Simulation summary

Compound & Space group & System & Theory & Result \\
\hline
intermetallic BaPt2Cd4 & #136 & - & GGA-PBEsol & average DOS within approximately ±0.4 eV of the Fermi level 0.365 states/eV per atom \\
WSi5C6 & #3 & carbon-site nitrogen (NC) (next to 3 Si and 1 W), 1 of 12 replaced & GFN1-xTB (tight binding) & average DOS within approximately ±0.4 eV of the Fermi level 0.445 states/eV per atom \\
intermetallic LaAl4 & #139 & neutral aluminum vacancy (VAl) (4-fold site), 25-atom host supercell & BEEF-vdW & average DOS within approximately ±0.4 eV of the Fermi level 0.487 states/eV per atom \\
iron silver copper oxide FeAgCuO4 & #15 & - & r²SCAN & average DOS within approximately ±0.4 eV of the Fermi level 0.272 states/eV per atom; spin polarization near E_F -58.02 %; maximum atom-resolved spin moment 2.298 μB \\
Sr6PdZn & P-31c & Ag substituting for Pd, 1 in 4 & r²SCAN & average DOS within approximately ±0.4 eV of the Fermi level 0.915 states/eV per atom \\
W2Mo2GeSi7 & #8 & neutral tungsten vacancy (VW) (next to 2 Ge and 8 Si), 36-atom host supercell & r²SCAN & average DOS within approximately ±0.4 eV of the Fermi level 0.122 states/eV per atom \\
intermetallic WMo5Al2 & #115 & tungsten-site manganese (MnW), 1 of 4 replaced & MS-PBEl & average DOS within approximately ±0.4 eV of the Fermi level 0.469 states/eV per atom \\
intermetallic ZrIn2Ga & #123 & neutral gallium vacancy (VGa), 32-atom host supercell & r²SCAN & average DOS within approximately ±0.4 eV of the Fermi level 0.418 states/eV per atom \\
NbTi2Si3C6 & #156 & - & HSE & average DOS within approximately ±0.4 eV of the Fermi level 0.209 states/eV per atom \\
intermetallic TaV2Fe3 & #123 & - & HSE & average DOS within approximately ±0.4 eV of the Fermi level 0.315 states/eV per atom \\
intermetallic VW3Cr4 & #123 & vanadium-site titanium (Ti_V), 1 of 4 replaced & SOGGA11 & average DOS within approximately ±0.4 eV of the Fermi level 0.614 states/eV per atom \\
Sc3SbSe2 & #15 & - & r²SCAN+SOC & average DOS within approximately ±0.4 eV of the Fermi level 0.534 states/eV per atom \\